[r2SCAN meta-GGA] CdZn2O3 (space group #9): G-modulus = 30 GPa, Young's modulus of elasticity = 84 GPa
[r2SCAN meta-GGA] Hf2Ni3Rh3 (space group Pmmm), (001) surface: surface energy σ = 2.6 J/m^2
[HSE06 hybrid DFT] K2NaInSb2 (space group #64): calculated E_gap = 1.2 eV
[HSE06 hybrid DFT] Pb3SnO8 (space group #154): calculated minimum direct energy gap = 1.77 eV
[r2SCAN meta-GGA] LaRhAs (space group #109), (101) face: surface energy σ = 1.2 J/m^2
[r2SCAN meta-GGA] NdU2Ni9 (space group #166): average volume per atom = 14 Å3/atom
[HSE06 hybrid DFT] K4ZrTe4 (space group P42/nmc): calculated E_gap = 2.9 eV
[r2SCAN meta-GGA] DyRhBi (space group #189), (10-10) face: E_vac − EF = 3.9 eV
[r2SCAN+rVV10] Ag2CdSnTe4 (space group #121): mass per unit volume = 5.97 g/cm3, E_compound − E_competing phases = 26 meV per atom, cohesive energy = 2.87 eV/atom
[HSE06 hybrid DFT] Mg2Te3O8 (space group #15): ΔHf = -1.6 eV/atom
[r2SCAN meta-GGA] ZnInGaO4 (space group Cmcm): mass per unit volume = 6.25 g/cm3, E_compound − E_competing phases = 62 meV per atom, cohesive energy = 4.42 eV/atom [observed: ZnInGaO4 (amorphous): density = 5.9 g/cm³ (film, X-ray reflectivity)]
[r2SCAN meta-GGA] Sc2Hf2N3 (space group #12): G-modulus = 131 GPa, Young's modulus of elasticity = 320 GPa
[vdW-DF-cx] TiTaSe (space group #129): average volume per atom = 18 Å3/atom
[r2SCAN meta-GGA] KPd2 (space group #227), (331) face: surface energy σ = 0.8 J/m^2
[r2SCAN meta-GGA] CaPdO2 (space group C2/m): total magnetic moment per atom = 0.0 μB/atom
[r2SCAN+rVV10] Na2Sr6Ni (space group #225): total magnetic moment per atom = 0.0 μB/atom